Formula & Symmetry & System & Method & Calculated band gap [eV] \\
\hline
SrAgBi & #186 & in the unit cell of CaAgBi & hybrid DFT (HSE06) & 0.43 \\